DFT results

With PBEsol + Landauer transport, we obtain for the P-on-Al substitutional defect at a CsCl-type NiAl Σ5 (210)[001] symmetric tilt CSL boundary (with 1.36 solute atoms per square nanometre) (remark: the same calculation in r2SCAN missed its lab check on pure metals' clean boundaries; may not be converged) a specific resistance added to the clean boundary's of 0.019 fΩ m², a specific resistance of 0.802 fΩ m², a mean electron reflection probability of 45.1 % and a Landauer conductance per area of 0.5616 ×10¹⁵ S/m².